Relaxed structures from a DFT study of a Ga vacancy near the interface of pseudomorphic Al0.5Ga0.5N on GaN(0001)

They can include metastable forms and reference structures, such as a clean host or a free molecule. Learned potentials proposed many of the starting structures, and made any amorphous part.

A periodic cell (Al40Ga119N160, charge -2, net moment 1 μB), relaxed in HSE06:
319
Lattice="12.7344 0 0 0 11.0283 0 0 0 25.6158" pbc="T T T"
N 9.552 1.838 0.689
N 12.725 1.84 0.743
N 3.139 1.86 0.719
N 6.39 1.855 0.73
N 1.58 4.598 0.696
N 4.774 4.598 0.739
N 7.962 4.599 0.69
N 11.143 4.598 0.734
N 3.178 7.345 0.738
N 6.366 7.346 0.689
N 9.554 7.356 0.737
N 12.727 7.353 0.693
N 1.588 10.109 0.744
N 4.768 10.072 0.701
N 7.96 10.111 0.733
N 11.138 10.108 0.693
Ga 4.769 0.917 1.229
Ga 7.953 0.928 1.333
Ga 11.13 0.917 1.333
Ga 0.001 3.678 1.348
Ga 3.173 3.678 1.339
Ga 6.373 3.672 1.335
Ga 9.542 3.672 1.328
Ga 1.583 6.431 1.334
Ga 4.779 6.436 1.341
Ga 7.952 6.431 1.327
Ga 11.144 6.436 1.346
Ga 3.19 9.189 1.345
Ga 6.357 9.187 1.324
Ga 9.548 9.197 1.343
Ga 12.727 9.189 1.335
Ga 1.589 0.924 1.355
N 1.584 0.918 3.32
N 4.769 0.919 3.265
N 7.962 0.919 3.307
N 11.137 0.918 3.304
N 3.178 3.683 3.31
N 6.367 3.683 3.308
N 9.547 3.675 3.3
N 12.732 3.678 3.313
N 1.585 6.433 3.305
N 4.775 6.437 3.309
N 7.956 6.433 3.3
N 11.142 6.434 3.311
N 3.178 9.189 3.314
N 6.367 9.188 3.302
N 9.551 9.191 3.309
N 12.727 9.188 3.305
Ga 3.191 1.834 3.91
Ga 6.354 1.833 3.901
Ga 9.545 1.838 3.928
Ga 12.729 1.837 3.93
Ga 1.59 4.596 3.934
Ga 4.774 4.597 3.924
Ga 7.956 4.596 3.926
Ga 11.137 4.594 3.927
Ga 3.181 7.353 3.926
Ga 6.366 7.355 3.927
Ga 9.546 7.353 3.925
Ga 12.732 7.353 3.932
Ga 1.588 10.107 3.928
Ga 4.774 10.121 3.907
Ga 7.954 10.111 3.922
Ga 11.139 10.11 3.931
N 3.182 1.839 5.886
N 6.363 1.838 5.88
N 9.549 1.84 5.894
N 12.73 1.84 5.896
N 1.588 4.596 5.898
N 4.773 4.596 5.893
N 7.958 4.596 5.893
N 11.139 4.596 5.894
N 3.18 7.352 5.894
N 6.365 7.352 5.894
N 9.548 7.353 5.892
N 12.731 7.353 5.896
N 1.587 10.109 5.895
N 4.773 10.111 5.883
N 7.957 10.11 5.891
N 11.14 10.11 5.896
Ga 1.591 0.921 6.516
Ga 4.774 0.92 6.51
Ga 7.953 0.921 6.513
Ga 11.139 0.92 6.521
Ga 3.182 3.675 6.515
Ga 6.364 3.674 6.513
Ga 9.548 3.677 6.52
Ga 12.731 3.677 6.522
Ga 1.59 6.434 6.522
Ga 4.773 6.433 6.519
Ga 7.956 6.434 6.519
Ga 11.139 6.434 6.521
Ga 3.183 9.192 6.514
Ga 6.363 9.193 6.513
Ga 9.546 9.191 6.52
Ga 12.732 9.191 6.522
N 1.589 0.92 8.481
N 4.773 0.92 8.475
N 7.956 0.92 8.479
N 11.14 0.92 8.482
N 3.181 3.677 8.478
N 6.365 3.676 8.479
N 9.549 3.677 8.48
N 12.731 3.677 8.485
N 1.589 6.434 8.482
N 4.773 6.434 8.482
N 7.957 6.434 8.48
N 11.14 6.434 8.484
N 3.181 9.191 8.48
N 6.365 9.191 8.476
N 9.548 9.19 8.483
N 12.732 9.191 8.482
Ga 3.183 1.839 9.109
Ga 6.363 1.838 9.111
Ga 9.549 1.839 9.111
Ga 12.731 1.838 9.115
Ga 1.592 4.596 9.112
Ga 4.772 4.594 9.112
Ga 7.957 4.596 9.111
Ga 11.139 4.595 9.117
Ga 3.181 7.353 9.113
Ga 6.366 7.355 9.109
Ga 9.547 7.352 9.115
Ga 12.733 7.353 9.114
Ga 1.589 10.11 9.113
Ga 4.774 10.112 9.108
Ga 7.955 10.11 9.111
Ga 11.141 10.111 9.113
N 3.184 1.84 11.066
N 6.363 1.838 11.07
N 9.552 1.84 11.067
N 12.73 1.838 11.074
N 1.593 4.597 11.069
N 4.771 4.594 11.071
N 7.96 4.597 11.066
N 11.138 4.595 11.075
N 0 7.354 11.069
N 3.179 7.352 11.072
N 6.369 7.354 11.065
N 9.547 7.351 11.074
N 1.587 10.109 11.073
N 4.776 10.112 11.064
N 7.955 10.109 11.071
N 11.143 10.111 11.068
Ga 1.593 0.921 11.704
Ga 4.772 0.919 11.713
Ga 7.959 0.921 11.702
Ga 11.138 0.918 11.715
Ga 0 3.678 11.705
Ga 3.18 3.675 11.715
Ga 6.367 3.678 11.703
Ga 9.546 3.676 11.716
Ga 1.588 6.433 11.716
Ga 4.776 6.435 11.701
Ga 7.955 6.433 11.715
Ga 11.142 6.435 11.707
Ga 3.185 9.192 11.702
Ga 6.363 9.19 11.713
Ga 9.551 9.192 11.704
Ga 12.73 9.189 11.715
N 7.99 0.939 13.649
N 4.806 6.453 13.649
N 1.622 0.939 13.653
N 4.745 0.903 13.672
N 11.112 0.902 13.677
N 0.029 3.695 13.655
N 3.153 3.66 13.677
N 6.398 3.696 13.651
N 9.521 3.66 13.677
N 1.56 6.417 13.678
N 7.929 6.417 13.676
N 11.173 6.451 13.657
N 3.214 9.209 13.65
N 6.337 9.174 13.673
N 9.582 9.208 13.652
N 12.702 9.172 13.677
Ga 0.002 1.841 14.282
Al 3.185 1.838 14.269
Ga 6.37 1.841 14.282
Al 9.548 1.838 14.268
Al 1.59 4.596 14.269
Ga 4.779 4.6 14.281
Al 7.957 4.596 14.269
Ga 11.144 4.597 14.287
Ga 3.187 7.354 14.282
Al 6.365 7.353 14.267
Ga 9.552 7.355 14.285
Al 12.733 7.352 14.271
Ga 1.594 10.111 14.278
Al 4.775 10.111 14.266
Ga 7.961 10.112 14.28
Al 11.14 10.109 14.269
N 4.744 10.092 16.149
N 3.154 1.82 16.156
N 9.521 1.822 16.154
N 0.028 1.856 16.231
N 6.399 1.857 16.224
N 1.558 4.578 16.157
N 4.806 4.618 16.226
N 7.929 4.578 16.155
N 11.172 4.611 16.237
N 6.335 7.333 16.152
N 12.702 7.333 16.16
N 3.213 7.368 16.228
N 9.581 7.37 16.234
N 1.618 10.126 16.223
N 7.992 10.127 16.222
N 11.111 10.091 16.157
Al 1.598 0.92 16.799
Ga 4.777 0.911 16.827
Al 7.964 0.923 16.812
Ga 11.131 0.914 16.817
Al 0.007 3.679 16.812
Ga 3.179 3.675 16.807
Al 6.374 3.68 16.813
Ga 9.537 3.67 16.821
Ga 1.586 6.429 16.82
Al 4.784 6.442 16.815
Ga 7.946 6.429 16.82
Al 11.148 6.437 16.812
Al 3.191 9.196 16.805
Ga 6.359 9.188 16.816
Al 9.554 9.196 16.811
Ga 12.726 9.186 16.817
N 1.625 0.933 18.681
N 8.002 0.933 18.681
N 0.038 3.691 18.701
N 6.4 3.712 18.682
N 11.178 6.449 18.7
N 4.81 6.465 18.7
N 3.204 9.21 18.675
N 6.348 9.175 18.746
N 9.59 9.209 18.696
N 4.751 0.9 18.764
N 11.115 0.899 18.765
N 3.158 3.664 18.751
N 9.519 3.656 18.77
N 1.561 6.412 18.768
N 7.929 6.42 18.765
N 12.702 9.169 18.767
Ga 0.016 1.834 19.348
Al 3.198 1.826 19.297
Al 1.595 4.588 19.347
Ga 4.796 4.605 19.347
Al 12.731 7.345 19.345
Ga 9.557 7.36 19.349
Ga 1.611 10.11 19.347
Al 11.136 10.104 19.345
Ga 6.377 1.844 19.422
Al 9.535 1.827 19.354
Al 7.945 4.592 19.356
Ga 11.151 4.595 19.351
Ga 3.198 7.375 19.363
Al 6.361 7.367 19.36
Al 4.768 10.104 19.394
Ga 7.961 10.123 19.351
N 9.563 1.81 21.238
N 2.93 1.943 21.156
N 1.556 4.566 21.236
N 7.957 4.622 21.239
N 6.356 7.323 21.242
N 12.696 7.324 21.234
N 4.716 9.902 21.176
N 11.114 10.083 21.235
N 0.034 1.844 21.306
N 6.579 1.974 21.259
N 4.817 4.627 21.301
N 11.182 4.609 21.307
N 3.185 7.333 21.314
N 9.597 7.382 21.305
N 1.612 10.111 21.304
N 7.999 10.13 21.3
Al 1.575 0.878 21.908
Al 7.942 0.947 21.86
Ga 11.137 0.906 21.877
Al 0.012 3.667 21.875
Ga 3.21 3.703 21.901
Al 6.4 3.666 21.862
Ga 9.531 3.66 21.863
Ga 1.577 6.416 21.877
Ga 7.957 6.446 21.876
Al 11.146 6.433 21.873
Al 4.791 6.453 21.869
Al 3.218 9.192 21.871
Ga 6.31 9.236 21.86
Al 9.548 9.204 21.872
Ga 12.724 9.174 21.874
N 1.616 0.933 23.787
N 8.003 0.94 23.768
N 11.111 0.897 23.84
N 0.035 3.692 23.774
N 3.148 3.667 23.844
N 6.408 3.716 23.77
N 9.519 3.656 23.832
N 1.548 6.408 23.84
N 7.932 6.421 23.842
N 4.81 6.457 23.773
N 11.177 6.452 23.772
N 3.205 9.197 23.779
N 6.336 9.172 23.836
N 9.588 9.213 23.772
N 12.697 9.167 23.837
N 4.717 0.907 24.043
Ga 6.322 1.82 24.314
Ga 0.004 1.836 24.401
Al 3.205 1.823 24.406
Al 9.536 1.832 24.396
Al 1.588 4.591 24.407
Ga 4.792 4.596 24.39
Al 7.952 4.594 24.396
Ga 11.144 4.594 24.388
Al 12.729 7.348 24.404
Ga 3.189 7.357 24.389
Al 6.364 7.364 24.392
Ga 9.553 7.361 24.391
Ga 1.607 10.105 24.399
Al 4.766 10.148 24.366
Ga 7.949 10.123 24.378
Al 11.136 10.106 24.403

A periodic cell (Al40Ga119N160, charge -3), relaxed in HSE06:
319
Lattice="12.7344 0 0 0 11.0283 0 0 0 25.6158" pbc="T T T"
N 9.553 1.838 0.694
N 12.724 1.84 0.741
N 3.132 1.864 0.71
N 6.404 1.861 0.738
N 1.578 4.6 0.693
N 4.775 4.597 0.736
N 7.964 4.6 0.692
N 11.142 4.598 0.736
N 3.177 7.343 0.739
N 6.369 7.341 0.692
N 9.555 7.356 0.74
N 12.726 7.354 0.695
N 1.589 10.109 0.742
N 4.77 10.054 0.71
N 7.962 10.109 0.738
N 11.138 10.107 0.696
Ga 4.768 0.917 1.169
Ga 1.59 0.925 1.343
Ga 7.957 0.927 1.333
Ga 11.133 0.918 1.327
Ga 0.003 3.677 1.339
Ga 3.172 3.677 1.324
Ga 6.373 3.675 1.331
Ga 9.543 3.672 1.324
Ga 1.582 6.429 1.325
Ga 4.778 6.433 1.334
Ga 7.954 6.429 1.324
Ga 11.145 6.436 1.342
Ga 3.187 9.185 1.341
Ga 6.36 9.181 1.325
Ga 9.55 9.197 1.341
Ga 12.729 9.191 1.328
N 4.771 0.918 3.25
N 1.584 0.917 3.316
N 7.964 0.917 3.311
N 11.138 0.918 3.304
N 3.178 3.683 3.305
N 6.368 3.684 3.31
N 9.548 3.675 3.301
N 12.733 3.677 3.31
N 1.585 6.432 3.303
N 4.775 6.437 3.309
N 7.957 6.432 3.302
N 11.142 6.433 3.311
N 3.177 9.187 3.315
N 6.37 9.185 3.305
N 9.553 9.19 3.311
N 12.727 9.188 3.304
Ga 3.196 1.832 3.894
Ga 6.351 1.831 3.888
Ga 9.547 1.838 3.925
Ga 12.732 1.837 3.923
Ga 1.591 4.595 3.926
Ga 4.773 4.596 3.917
Ga 7.956 4.594 3.924
Ga 11.139 4.593 3.922
Ga -0.001 7.353 3.927
Ga 3.181 7.352 3.921
Ga 6.366 7.354 3.924
Ga 9.547 7.352 3.922
Ga 1.589 10.108 3.922
Ga 4.774 10.125 3.894
Ga 7.956 10.11 3.92
Ga 11.141 10.11 3.927
N 3.183 1.838 5.879
N 6.364 1.837 5.876
N 9.55 1.839 5.894
N 12.731 1.839 5.893
N 1.588 4.596 5.894
N 4.773 4.596 5.89
N 7.959 4.596 5.893
N 11.14 4.596 5.892
N 3.181 7.351 5.892
N 6.366 7.351 5.894
N 9.549 7.352 5.892
N 12.732 7.353 5.895
N 1.588 10.108 5.893
N 4.774 10.111 5.878
N 7.958 10.109 5.891
N 11.141 10.11 5.895
Ga 1.593 0.921 6.509
Ga 4.774 0.92 6.503
Ga 7.952 0.921 6.508
Ga 11.14 0.92 6.518
Ga 3.183 3.673 6.508
Ga 6.364 3.672 6.507
Ga 9.549 3.677 6.517
Ga 12.732 3.676 6.518
Ga 1.591 6.433 6.518
Ga 4.773 6.432 6.515
Ga 7.957 6.433 6.517
Ga 11.14 6.433 6.518
Ga -0.001 9.191 6.519
Ga 3.185 9.192 6.508
Ga 6.362 9.193 6.508
Ga 9.547 9.191 6.518
N 1.59 0.92 8.476
N 4.774 0.92 8.47
N 7.957 0.92 8.476
N 11.141 0.919 8.479
N 3.182 3.676 8.473
N 6.366 3.676 8.475
N 9.55 3.677 8.479
N 12.732 3.677 8.482
N 1.59 6.434 8.479
N 4.774 6.433 8.48
N 7.958 6.434 8.478
N 11.14 6.433 8.482
N 3.182 9.191 8.476
N 6.365 9.191 8.473
N 9.549 9.19 8.482
N 12.732 9.19 8.48
Ga 3.184 1.839 9.105
Ga 6.364 1.838 9.108
Ga 9.549 1.839 9.11
Ga 12.732 1.837 9.112
Ga 1.593 4.595 9.109
Ga 4.773 4.594 9.109
Ga 7.957 4.595 9.109
Ga 11.14 4.595 9.116
Ga -0.001 7.353 9.112
Ga 3.181 7.353 9.111
Ga 6.367 7.354 9.108
Ga 9.548 7.352 9.115
Ga 1.59 10.11 9.11
Ga 4.775 10.112 9.105
Ga 7.955 10.11 9.11
Ga 11.142 10.11 9.112
N 3.185 1.84 11.06
N 6.364 1.838 11.066
N 9.552 1.84 11.064
N 12.73 1.838 11.07
N 1.593 4.597 11.064
N 4.772 4.594 11.067
N 7.96 4.597 11.064
N 11.139 4.595 11.073
N 0 7.353 11.067
N 3.179 7.351 11.068
N 6.369 7.354 11.063
N 9.548 7.351 11.072
N 1.588 10.108 11.069
N 4.777 10.111 11.06
N 7.956 10.109 11.068
N 11.143 10.111 11.066
Ga 1.593 0.921 11.703
Ga 4.772 0.919 11.713
Ga 7.959 0.921 11.704
Ga 11.139 0.919 11.717
Ga 0.001 3.678 11.706
Ga 3.181 3.675 11.715
Ga 6.367 3.677 11.704
Ga 9.547 3.675 11.718
Ga 1.589 6.432 11.717
Ga 4.776 6.435 11.702
Ga 7.955 6.432 11.717
Ga 11.143 6.435 11.709
Ga 3.185 9.192 11.703
Ga 6.363 9.19 11.714
Ga 9.551 9.192 11.706
Ga 12.731 9.189 11.716
N 1.622 0.939 13.647
N 7.99 0.939 13.648
N 6.398 3.696 13.648
N 4.806 6.453 13.646
N 3.214 9.209 13.647
N 4.745 0.903 13.667
N 11.111 0.902 13.675
N 0.03 3.695 13.652
N 3.153 3.661 13.672
N 9.521 3.66 13.676
N 1.56 6.417 13.675
N 7.929 6.417 13.675
N 11.173 6.451 13.656
N 6.337 9.174 13.671
N 9.582 9.208 13.651
N 12.702 9.172 13.674
Ga 0.003 1.841 14.287
Al 3.184 1.838 14.271
Ga 6.368 1.841 14.288
Al 9.548 1.838 14.273
Al 1.591 4.595 14.273
Ga 4.779 4.6 14.286
Al 7.956 4.595 14.273
Ga 11.145 4.596 14.293
Al -0.001 7.352 14.275
Ga 3.187 7.355 14.287
Al 6.364 7.353 14.271
Ga 9.552 7.355 14.29
Ga 1.595 10.112 14.282
Al 4.774 10.112 14.27
Ga 7.961 10.113 14.285
Al 11.141 10.109 14.273
N 3.152 1.821 16.148
N 4.743 10.093 16.148
N 9.52 1.821 16.155
N 0.028 1.857 16.229
N 6.396 1.858 16.224
N 1.557 4.578 16.155
N 4.806 4.618 16.224
N 7.929 4.578 16.156
N 11.172 4.611 16.238
N 6.334 7.334 16.152
N 12.702 7.333 16.16
N 3.213 7.369 16.227
N 9.58 7.37 16.235
N 1.618 10.126 16.22
N 7.991 10.128 16.222
N 11.111 10.092 16.157
Al 1.602 0.923 16.812
Ga 4.767 0.916 16.846
Al 7.96 0.924 16.82
Ga 11.133 0.916 16.828
Al 0.011 3.678 16.822
Ga 3.178 3.67 16.825
Al 6.37 3.679 16.822
Ga 9.537 3.669 16.829
Ga 1.586 6.427 16.83
Al 4.782 6.441 16.822
Ga 7.944 6.429 16.827
Al 11.149 6.437 16.819
Al 3.191 9.198 16.812
Ga 6.356 9.19 16.823
Al 9.555 9.198 16.817
Ga 12.728 9.188 16.825
N 1.62 0.929 18.678
N 7.999 0.933 18.684
N 0.038 3.692 18.705
N 3.159 3.673 18.749
N 6.397 3.711 18.686
N 11.177 6.449 18.703
N 4.809 6.468 18.702
N 3.204 9.212 18.677
N 6.349 9.176 18.747
N 9.59 9.208 18.698
N 4.742 0.902 18.766
N 11.113 0.9 18.768
N 9.518 3.656 18.773
N 1.559 6.415 18.77
N 7.928 6.419 18.768
N 12.7 9.169 18.768
Ga 0.029 1.833 19.372
Al 3.183 1.833 19.406
Ga 6.357 1.838 19.437
Al 9.532 1.825 19.361
Al 1.599 4.584 19.368
Ga 4.787 4.602 19.359
Al 7.94 4.587 19.363
Ga 11.154 4.592 19.359
Al 12.731 7.348 19.353
Ga 3.196 7.379 19.372
Al 6.357 7.367 19.367
Ga 9.556 7.359 19.354
Ga 1.612 10.121 19.357
Al 4.766 10.114 19.405
Ga 7.959 10.124 19.356
Al 11.136 10.107 19.351
N 9.558 1.807 21.242
N 2.964 1.922 21.179
N 1.534 4.602 21.246
N 7.954 4.619 21.244
N 6.359 7.313 21.247
N 12.688 7.339 21.239
N 4.732 9.877 21.178
N 11.109 10.084 21.239
N 12.732 1.844 21.32
N 6.595 1.976 21.266
N 4.81 4.629 21.306
N 11.173 4.613 21.312
N 3.181 7.341 21.32
N 9.594 7.381 21.309
N 1.611 10.121 21.307
N 8.002 10.126 21.305
Al 1.63 0.942 21.869
Al 7.946 0.945 21.861
Ga 11.136 0.909 21.879
Ga 3.188 3.623 21.861
Al 0.016 3.667 21.869
Al 6.385 3.664 21.86
Ga 9.528 3.657 21.862
Ga 1.572 6.421 21.876
Al 4.782 6.445 21.868
Ga 7.956 6.439 21.876
Al 11.148 6.436 21.874
Al 3.218 9.207 21.868
Ga 6.316 9.223 21.862
Al 9.551 9.203 21.874
Ga 12.731 9.191 21.872
N 1.613 0.936 23.782
N 8.009 0.936 23.773
N 11.108 0.895 23.848
N 0.032 3.694 23.776
N 3.146 3.671 23.841
N 6.408 3.717 23.772
N 9.518 3.655 23.836
N 1.547 6.415 23.847
N 7.934 6.418 23.846
N 4.81 6.459 23.776
N 11.177 6.453 23.776
N 3.207 9.201 23.782
N 6.343 9.165 23.842
N 9.589 9.211 23.777
N 12.696 9.17 23.841
N 4.736 0.898 24.124
Ga 6.335 1.824 24.312
Ga 0.01 1.833 24.387
Al 3.205 1.826 24.371
Al 9.54 1.831 24.396
Al 1.593 4.591 24.393
Ga 4.78 4.592 24.374
Al 7.951 4.591 24.394
Ga 11.147 4.593 24.383
Ga 3.187 7.36 24.382
Al 6.364 7.358 24.392
Ga 9.554 7.36 24.39
Al 12.73 7.353 24.4
Ga 1.607 10.118 24.384
Al 4.772 10.136 24.371
Ga 7.951 10.121 24.378
Al 11.138 10.107 24.401
